Calculated properties

| Compound | Space group | Functional | Theoretical band gap [eV] |
|---|---|---|---|
| Y7Sc2Rh3Cu3 | R3 | DFT-r2SCAN | 0.00 |